DFT results

MACE-MPA-0 (machine-learned potential) predicts that MnFe4Co3 intermetallic (Cmm2) ((001) in-plane biaxial strain of +1.5%, no out-of-plane cell relaxation) has a strain-induced change in total energy of 6.324 meV atom⁻¹ and an average in-plane stress (tensile positive) of 5.693 GPa.

GGA-PBE gives VNb2TaO8 (P2/m) (-0.5% biaxial strain in the (100) plane) (remark: doubtful) a length of lattice vector b of 2.982 Å, a minimum first-shell coordination distance d_min of Nb of 1.898 Å and a longest center-to-vertex distance in the Nb coordination polyhedron of 2.215 Å.

HSE06@PBE predicts that InBN2 (Aem2) has a calculated E_g (direct) of 3.109 eV.

PBE+U gives NaIn2CrF6 (sodium indium chromium fluoride) (Fm-3m) an a of 8.586 Å.

GGA-PBE predicts that anti-Ruddlesden-Popper Sr4P2O ((001) in-plane biaxial strain of +4.5%, no out-of-plane cell relaxation) has an average distance from each atom to its closest neighbor of 2.758 Å, a minimum first-shell coordination distance d_min of P of 3.051 Å and a longest center-to-vertex distance in the P coordination polyhedron of 3.628 Å.

revTPSS gives AgAu4In (P-6m2) a density of electronic states g(E) within roughly 0.2 eV on either side of the Fermi level of 0.277 states/eV per atom.

SevenNet-0 (machine-learned potential) predicts that NbSiC2 (Cm) has a minimum optical phonon frequency ω_min at the Γ point (imaginary modes negative) of 55.43 cm^-1.

GGA-PBE gives HfV3C4 (hafnium vanadium carbide) (C2/m) a calculated energy gap of 0.00 eV.

r²SCAN+D3(BJ)-ATM gives ordered Sc0.875In0.125N (C2/m) a mean atomic volume of 11.5 A^3/atom.

PET-OMAD-S (machine-learned potential) gives LiCdPO4 (Pnma) (uniaxial strain ε = -2.25% along [100]) a strain-induced change in total energy of 1.329 meV atom⁻¹ and a uniaxial tensile stress (negative in compression) of -1.674 GPa.

rVV10 predicts that TiTaSe2Te2 (P-6m2) has a density of electronic states g(E) within roughly 0.2 eV on either side of the Fermi level of 0.750 states/eV per atom.

GGA-PBEsol gives L10 NiFe (P4/mmm) (+2% (110) biaxial strain) an a of 2.460 Å, a cell parameter along the c axis of 3.605 Å, a ρ_calc of 8.731 g/cc, an average distance from each atom to its closest neighbor of 2.460 Å, a minimum first-shell coordination distance d_min of Ni of 2.460 Å and a longest center-to-vertex distance in the Ni coordination polyhedron of 2.533 Å. Experimentally, unstrained NiFe (tetrataenite, P4/mmm) has a = 2.533, c = 3.582 Å (X-ray diffraction) and a density of 8.28 g/cm³.